Mo(110) + 0.9 I nm⁻² (terrace), etch step *MoI + *I → MoI2(g) (the Mo is an adatom, and takes I from the terrace), surface area of 1.12 nm² per cell
functional: RPBE//r²SCAN+rVV10
remark: not checked against measurements
reaction energy (to the adsorbed products, before desorption): 0.09 eV

elementary step Al(CH₃)₂Cl₂* → Al(CH₃)₂Cl* + Cl* at the Al/Co-terminated (110) surface of CoAl
functional: r²SCAN+rVV10//rev-vdW-DF2
remark: this method puts whole depositions too far uphill; a bond is so stretched that an adsorbate may be little more than its pieces; a pose with a barely broken bond is lower; the slab's lower magnetic state isn't used
reaction energy (each species adsorbed separately): 0.18 eV